Task: estimate the DFT-HSE06 result for RbMgRhI$_{6}$ (Imma, No. 74).
Answer: calculated band gap 1.0 eV